We ran r²SCAN+rVV10 on the reaction Si-H + H2 → Si-H + H2 of one molecule with one Si-H bond in Si-rich a-SiN:H with 13 at.% H (Si₅₂N₅₆H₁₆ model) (at one 1.48 Å bond picked for a low product, with the attacked Si bonded to 2 H and 2 N, and the leaving H to 1 Si, with the molecule beside it, before it reacts) (remark: the glass is a bond-switching model) and found that its distance between the attacked Si and the leaving H is 1.48 Å, its Si–H attack distance (target atom to the attacking atom of the molecule) is 3.33 Å, its distance between the attacking H of the molecule and the transferred H is 0.75 Å and its distance between the leaving H and the transferred H is 2.22 Å.